Compound, Theory, Remark, "Thermal conductivity (Allen-Feldman, 100 K) [W/(m·K)]", "Thermal conductivity (Allen-Feldman, 150 K) [W/(m·K)]", "Thermal conductivity (Allen-Feldman, 200 K) [W/(m·K)]", "Thermal conductivity (Allen-Feldman, 250 K) [W/(m·K)]", "Thermal conductivity (Allen-Feldman, 400 K) [W/(m·K)]", "Thermal conductivity (Allen-Feldman, 500 K) [W/(m·K)]"
amorphous Ta0.58Pb0.36Nb0.06Ox, r2SCAN+rVV10, a learned potential made the glass; this method failed its lab check; its conductivities tend to be low, 0.281, 0.370, 0.435, 0.483, 0.563, 0.589